rhombohedral Sc$_5$PTe$_4$ (R$\bar{3}$m) by r2SCAN meta-GGA => colour CIELAB (L*) 56, colour CIELAB (a*) -3, colour CIELAB (b*) -7, colour CIELAB (C*) 8